With RPBE//rev-vdW-DF2, we obtain for *MoCl4 + *B → *MoCl3 + *BCl on Mo(110) (remark: this method puts whole depositions too far uphill) a ΔE of reaction with adsorbates at infinite separation of 0.46 eV.

Calculations on Si3Ge (space group P-4m2) in which Sb replaces 6.25% of the Ge atoms (7.5×10²⁰ cm⁻³) (non-SOC calculation, ordered alloy host at its undoped r2SCAN lattice constants, periodic neutral impurity array) with LAK on r²SCAN geometries (remark: not checked against measurements) yield a band velocity at the Fermi surface normalized to the undoped band's (corrected for the dopant array's band folding) of 1, an unfolded spectral weight at the Fermi level of 98 %, a Sb-derived fraction of the band at the Fermi level EF of 4.4 % and a band weight on replaced host atom (undoped, at FS) of 1.6 %.

With transition-state theory on rev-vdW-DF2//r²SCAN+rVV10, we obtain for the reaction PhPO3H2 → C6H6O3P* + H* (by O-H scission; PhPO3H2 = phenylphosphonic acid) on bare (111) face of copper (10 Pa gas pressure, 0.88 nm² cell) (remark: this method missed its lab check on sticking probabilities) an Arrhenius activation energy Ea with the adsorbed state as initial state, T = 250 °C of 0.41 eV, a log10 of the rate constant from the adsorbed state in s⁻¹ at 250 °C of 9.1, a log10(k_−1/s⁻¹) for the reverse step at 250 °C of 5.9 and a base-10 logarithm of the reactive sticking coefficient, 250 °C of -0.1.

With PBEsol (partly with r²SCAN force constants) + T-matrix and Boltzmann transport, we obtain for the P(N) defect in wurtzite indium nitride (direction-averaged, at a neutral defect density of 1e20 cm^-3) (remark: the same calculation in r2SCAN missed its lab check; the host's gap nearly or wholly closes in this functional) a κph at 300 K for a 20 nm phonon-boundary scattering length of 9.83 W/mK, a κph at 300 K for a 100 nm phonon-boundary scattering length of 22.1 W/mK and a κph at 300 K for a 1000 nm phonon-boundary scattering length of 42.5 W/mK.